Computed values

At the HSE06 level, intermetallic YCoIn (C2/m) (remark: doubtful: it relaxed to a cell whose proportions differ from the given one's by over 8%) shows a lowest optical phonon at the zone centre (negative if imaginary) of -227.9 cm⁻¹.
At the r2SCAN+D3(BJ) level, AsF3 (Ama2) shows a volume of 15.8 Å³ per atom.
At the HSE06 level, MoIrNi (P21/m) shows a formation energy of -0.17 eV per atom.
At the r2SCAN+D3(BJ)-ATM level, intermetallic Pd8Sn3 (C2/m) (+1.5% uniaxial strain along [100]) (remark: doubtful: the average over energy may be far from the value at the Fermi level itself, and can even change the other way) shows a density of states within about 0.4 eV of the Fermi level of 0.400 states/eV per atom.
According to PBEsol, Ru2Ge3 (R-3c) (+1% biaxial strain in the (10-10) plane) has an energy relative to the unstrained cell of 2.523 meV/atom and a mean in-plane stress, positive in tension of 2.508 GPa.
At the LDA level, intermetallic Mn5Ir (Cmmm) shows a density of states within about 0.4 eV of the Fermi level of 1.240 states/eV per atom and a largest spin moment on one atom of 2.852 μB.
At the PBEsol level, InB3N3P (Amm2) (at 4 GPa) shows a longest distance from In to its first shell of neighbours of 2.193 Å and a change in volume of -9.215 %.
According to TASK, wurtzite magnesium telluride (P63mc) (remark: doubtful) has a mean electron effective mass of 0.23 electron masses.
At the r2SCAN+D3(BJ) level, Ti2Re2S7Te (Pm) shows a mean distance from the Ti site to its first shell of neighbours of 2.398 Å.
At the PBEsol level, intermetallic Ti2Ni7 (C2/m) shows a reflectance at 589 nm of 63.80 %, a refractive index at 589 nm of 3.476, an extinction coefficient at 589 nm of 4.287, a refractive index at 193 nm of 0.789 and an extinction coefficient at 193 nm of 1.914.
According to SCAN0, BeMg2Se2Te (P3m1) has a theoretical band gap of 4.09 eV.
At the PBEsol level, PtSbSe (Pmn21) shows a lowest optical phonon at the zone centre (negative if imaginary) of 66.71 cm⁻¹.
According to PET-OMAD-S (machine-learned potential), intermetallic La3Cd2Sn4 (C2/m) has a volume of 28.2 Å³ per atom.
According to optB88-vdW, L10 AuCu (P4/mmm) (-3% biaxial strain in the (100) plane) has a density of states within about 0.2 eV of the Fermi level of 0.281 states/eV per atom, a mean Fermi velocity of 11.37 10⁵ m/s and a mean in-plane stress, positive in tension of -1.270 GPa.
At the r2SCAN level, Hg3Zn3Se4Te2 (Cm) (-1.6% biaxial strain in the (100) plane) shows an energy relative to the unstrained cell of 3.240 meV/atom and a mean in-plane stress, positive in tension of -1.136 GPa.
At the vdW-DF-cx level, intermetallic Ti4IrAu (P4/mmm) (remark: doubtful: it includes the strain energy of another functional's geometry) shows a formation energy of -0.54 eV per atom.
At the mTASK level, magnesium mercury sulfide (MgHgS2) (Cm) (-2% biaxial strain in the (001) plane) shows a theoretical smallest direct gap of 2.495 eV.
According to mBEEF, indium gallium arsenide (InGaAs2) (Cmmm) has a theoretical band gap of 0.00 eV. Measurements on Ga0.5In0.5As (alloy, F-43m) find a band gap of 0.75 eV.
At the HSE06 level, magnesium potassium aluminum telluride (Mg2KAlTe4) (I-42m) shows a density of 3.714 g/cm³, a mean distance to the nearest neighbour of 2.757 Å, a lattice constant a of 7.236 Å, a lattice constant c of 10.68 Å and a mean distance from the K site to its 4 nearest neighbours of 3.347 Å.
According to r2SCAN, filled β-cristobalite-type CsTaN2 (Fd-3m) has a median energy of the optical transitions of 5.311 eV.
At the rVV10 level, Ni3Cu6Sn2Bi (P3m1) shows a theoretical band gap of 0.00 eV.
At the WC level, intermetallic ScHfBi (P4/nmm) shows a density of states within about 0.2 eV of the Fermi level of 0.858 states/eV per atom.
According to HSE06, Ga4Al2AsSb5 (C2) (+1% biaxial strain in the (001) plane) has a lattice constant a of 13.70 Å, a lattice constant b of 6.127 Å, a lattice constant c of 8.554 Å, a density of 4.973 g/cm³, a mean distance to the nearest neighbour of 2.589 Å and a shortest distance from Sb to its first shell of neighbours of 2.643 Å.
At the SevenNet-l3i5 (machine-learned potential) level, Ti6SiGe5 (C2) (remark: without LO-TO splitting) shows a highest zone-center phonon frequency of 384 cm⁻¹.
According to rMS-RPBEl, MgMnCoPt (F-43m) (on the lattice of MgMnRhPt) has a net magnetic moment of 1.30 μB per atom.
According to HSE06, CaTl2Se2O8 (R-3m) has a theoretical band gap of 5.48 eV.
At the LDA level, intermetallic La5Cd2Sn (I4/mcm) shows a theoretical band gap of 0.00 eV.
At the HSE06 level, Zn5S2Se2Te (C2/m) shows a density of states within about 0.2 eV of the Fermi level of 0.081 states/eV per atom.
At the MACE-MPA-0 (machine-learned potential) level, FePt4Pd3 (I4/mmm) shows a lowest optical phonon at the zone centre (negative if imaginary) of 75.24 cm⁻¹.
According to MACE-MPA-0 (machine-learned potential), cerium manganese nickel germanide (CeMnNiGe2) (I-4m2) has an elastic constant C44 of 62.69 GPa, a Poisson's ratio (Hill average) of 0.247, a longitudinal speed of sound in a polycrystal of 4.498 km/s, a transverse speed of sound in a polycrystal of 2.607 km/s and an elastic Debye temperature of 332.0 K.
At the r2SCAN level, BaSm2Se3 (P-3m1) shows a formation energy of -2.34 eV per atom.
At the LDA+U level, cesium neptunium iodide (Cs2NpI6) (Fm-3m) shows a volume of 42.2 Å³ per atom.